crystal  system  method  remark  result
amorphous WO3 slab with a surface OH density of 4.1 per nm², modeling the native oxide on tungsten  reaction [C2H5O]* + MoO2Cl2 → Cl* + [C2H5O]MoO2Cl at a full inhibitor layer of ethanol (bound by EtOH + OH* → C2H5O* + H2O; 3.4 per nm²), at a gas pressure of 10 Pa, in a 1.46 nm² simulation cell  transition-state theory on HSE06-D3(BJ)//r2SCAN+rVV10  not checked against measurements; from a constrained structure, not a true saddle; one patch of a glass that a learned potential made; the products lie above the transition state; with estimated vibrations  log10 of the rate constant of the reaction from the adsorbed state in s⁻¹ (400 °C) -0.2
amorphous SiO2 with 4.1 OH per nm²  reaction O-H* + Ru(acac)2(CO)2 → O-Ru(acac)(CO)2* + Hacac (Ru(acac)2(CO)2 = bis(acetylacetonato)dicarbonylruthenium) at a full inhibitor layer of (dimethylamino)trimethylsilane (bound by SiMe3(NMe2) + H* → SiC3H9* + C2H7N; 2.8 per nm²), 1.45 nm² cell, gas at 10 Pa  transition-state theory on rev-vdW-DF2//r2SCAN+rVV10  not checked against measurements; from a constrained structure, not a true saddle; one patch of a glass that a learned potential made; the slab has a lower form; with estimated vibrations  log10 of the rate constant of the reaction from the adsorbed state in s⁻¹ (250 °C) -29.6
amorphous Si3N4 film surface with NH2 and NH site densities of 4.3 and 4.3 nm⁻², respectively  reaction [C2F3O2]* + MoCl5 → Cl* + [C2F3O2]MoCl4 at a full inhibitor layer of CF3COOH (bound by CF3COOH + NH2* → C2O2F3* + NH3; 3.4 per nm²), less one molecule per cell,, at a gas pressure of 10 Pa, in a 1.16 nm² simulation cell  transition-state theory on optB88-vdW//r2SCAN+rVV10  not checked against measurements; its edge-sharing tetrahedra may be unusually reactive; one patch of a glass that a learned potential made; the slab has a lower form; with estimated vibrations  log10 of the rate constant of the reaction from the adsorbed state in s⁻¹ (400 °C) -5.0
bare TiN(100) surface  reaction HfCl4 → HfCl3* + Cl* at a full inhibitor layer of ethanol (bound by EtOH → C2H5O* + ½ H2; 6.7 per nm²), less one molecule per cell,, at a gas pressure of 10 Pa, in a 1.78 nm² simulation cell  transition-state theory on optB88-vdW//r2SCAN+rVV10  not checked against measurements; from a constrained structure, not a true saddle; the rate leaves out the wait in a deeper state, so may be far too fast; the top may be a constrained point on the way into the layer; with estimated vibrations  log10 of the rate constant of the reaction from the adsorbed state in s⁻¹ (250 °C) 9.5
Cu2O(100) with 5.6 bridging OH/nm² (model of native copper oxide)  reaction HfCp2Me2 → Hf(C5H5)2Me* + Me* (with one of the surface's OH pulled off it and onto the Hf in the product's settled form, so that the unit has no bond to the surface; HfCp2Me2 = bis(cyclopentadienyl)dimethylhafnium), at a gas pressure of 10 Pa, in a 1.43 nm² simulation cell  transition-state theory on optB88-vdW//r2SCAN+rVV10  r2SCAN+rVV10 missed its lab check on sticking probabilities; with estimated vibrations  log10 of the rate constant of the reaction from the adsorbed state in s⁻¹ (250 °C) 1.2
a-TiO2 slab with 4.1 surface OH per nm²  reaction O-[C3H9Si]* + Ti(NMe2)4 → O-Ti(NMe2)3* + [C3H9Si]NMe2 (Ti(NMe2)4 = tetrakis(dimethylamido)titanium) at a full inhibitor layer of (dimethylamino)trimethylsilane (bound by SiMe3(NMe2) + H* → SiC3H9* + C2H7N; 3.4 per nm²), less one molecule per cell,, at a gas pressure of 10 Pa, in a 1.46 nm² simulation cell  transition-state theory on optB88-vdW//r2SCAN+rVV10  not checked against measurements; one patch of a glass that a learned potential made; with estimated vibrations  log10 of the rate constant of the reaction from the adsorbed state in s⁻¹ (250 °C) -10.9
bare Ru(0001)  reaction [C5H6O2]H* + RuCpEt(CO)2 → [C5H6O2]Ru(C5H5)(CO)2* + C2H6 (RuCpEt(CO)2 = dicarbonyl(cyclopentadienyl)(ethyl)ruthenium) at a full inhibitor layer of acetylacetone (enol) (bound by Hacac → C5H7O2* + ½ H2; 2.5 per nm²), 1.57 nm² cell, gas at 10 Pa  transition-state theory on rev-vdW-DF2//r2SCAN+rVV10  not checked against measurements; an upper limit; with estimated vibrations  log10 of the rate constant of the reaction from the adsorbed state in s⁻¹ (250 °C) -7.6
clean Mo(110)  reaction [C5H7O2]* + Ru(EtCp)2 → EtCp* + [C5H7O2]Ru(EtCp)* (Ru(EtCp)2 = bis(ethylcyclopentadienyl)ruthenium) at a full inhibitor layer of acetylacetone (enol) (bound by Hacac → C5H7O2* + ½ H2; 3.3 per nm²), at a gas pressure of 10 Pa, in a 1.54 nm² simulation cell  transition-state theory on optB88-vdW//r2SCAN+rVV10  not checked against measurements; from a constrained structure, not a true saddle; with estimated vibrations  log10 of the rate constant of the reaction from the adsorbed state in s⁻¹ (250 °C) -36.0
a-Al2O3 slab with 7.2 surface OH per nm²  reaction O-[C3H9Si]* + AlMe2(OiPr) → O-AlMe(OiPr)* + [C3H9Si]Me (AlMe2(OiPr) = isopropoxodimethylaluminium) at a full inhibitor layer of (dimethylamino)trimethylsilane (bound by SiMe3(NMe2) + H* → SiC3H9* + C2H7N; 2.7 per nm²), at a gas pressure of 10 Pa, in a 1.11 nm² simulation cell  transition-state theory on rev-vdW-DF2//r2SCAN+rVV10  not checked against measurements; one patch of a glass that a learned potential made; the slab has a lower form; with estimated vibrations  log10 of the rate constant of the reaction from the adsorbed state in s⁻¹ (250 °C) -1.4
clean W(110)  reaction [S]* + SiH3(NiPr2) → NiPr2* + [S]SiH3 (SiH3(NiPr2) = (diisopropylamino)silane) at a full inhibitor layer of butanethiol (bound by BuSH → C4H9* + S* + ½ H2; 2.7 per nm²), at a gas pressure of 10 Pa, in a 1.48 nm² simulation cell  transition-state theory on rev-vdW-DF2//r2SCAN+rVV10  not checked against measurements; from a constrained structure, not a true saddle; with estimated vibrations  log10 of the rate constant of the reaction from the adsorbed state in s⁻¹ (250 °C) -28.1
amorphous Si2N2O functionalized with NH2 at 1.7/nm², OH at 3.4/nm² and NH at 3.4/nm²  reaction N-H* + SiHCl3 → N-SiHCl2* + HCl, at a gas pressure of 10 Pa, in a 1.18 nm² simulation cell  transition-state theory on ωB97M-V//r2SCAN+rVV10  r2SCAN+rVV10 missed its lab check on sticking probabilities; includes a surface proton's move; its edge-sharing tetrahedra may be unusually reactive; one patch of a glass that a learned potential made; the slab has a lower form; with estimated vibrations  log10 of the rate constant of the reaction from the adsorbed state in s⁻¹ (250 °C) 9.3
clean Cu(111)  reaction Hf(NMe2)4 → Hf(NMe2)3* + NMe2* (Hf(NMe2)4 = tetrakis(dimethylamido)hafnium) at a full inhibitor layer of butylamine (bound by BuNH2 → C4H10N* + ½ H2; 6.1 per nm²), at a gas pressure of 10 Pa, in a 1.48 nm² simulation cell  transition-state theory on optB88-vdW//r2SCAN+rVV10  not checked against measurements; a surface atom is drawn up, over an unknown barrier; from a constrained structure, not a true saddle; its electronic state is in doubt; with estimated vibrations  log10 of the rate constant of the reaction from the adsorbed state in s⁻¹ (250 °C) -24.8
hydroxylated monoclinic ZrO2(-111), with 4.5 bridging OH per nm², carrying the product of O-H* + MoO2Cl2 → O-MoO2Cl* + HCl  reaction MoO2Cl* + H2 → (MoO2Cl·H2)* (with its H-H bond parted), at a gas pressure of 10 Pa, in a 1.33 nm² simulation cell  transition-state theory on optB88-vdW//r2SCAN+rVV10  not checked against measurements; the precursor's own reaction is doubtful; with estimated vibrations  log10 of the rate constant of the reaction from the adsorbed state in s⁻¹ (250 °C) -7.3
a-Ta2O5 slab with 4.7 surface OH per nm²  reaction O-H* + MoO2(acac)2 → O-MoO(OH)(acac)2* (MoO2(acac)2 = bis(acetylacetonato)dioxomolybdenum), at a gas pressure of 10 Pa, in a 1.27 nm² simulation cell  transition-state theory on HSE06-D3(BJ)//r2SCAN+rVV10  r2SCAN+rVV10 missed its lab check on sticking probabilities; one patch of a glass that a learned potential made; the slab has a lower form; with estimated vibrations  log10 of the rate constant of the reaction from the adsorbed state in s⁻¹ (250 °C) 1.4
(3 NH2 + 1 NH3) per 4 top Al atoms on AlN(0001)  reaction N-H* + Hf(MeCp)2Me2 → N-Hf(MeCp)Me2* + MeCpH (Hf(MeCp)2Me2 = dimethylbis(methylcyclopentadienyl)hafnium), at a gas pressure of 10 Pa, in a 1.00 nm² simulation cell  transition-state theory on rev-vdW-DF2//r2SCAN+rVV10  this method missed its lab check on sticking probabilities; a higher saddle may lie on the way; a lower path may exist; crowded by its periodic images; the polar slab has an unscreened field; with estimated vibrations  log10 of the rate constant of the reaction from the adsorbed state in s⁻¹ (250 °C) -13.1
amorphous HfO2 (6.7 OH nm⁻²) with co-adsorbed MoOCl3 and Cl from MoOCl4 dissociation  reaction MoOCl3* + H2 → MoHCl3(OH)* (with further changes of bonds), at a gas pressure of 10 Pa, in a 1.19 nm² simulation cell  transition-state theory on HSE06-D3(BJ)//r2SCAN+rVV10  not checked against measurements; one patch of a glass that a learned potential made; other bonds change too; the precursor's own reaction is doubtful; the reference surface relaxed to a lower form; with estimated vibrations  log10 of the rate constant of the reaction from the adsorbed state in s⁻¹ (250 °C) -9.0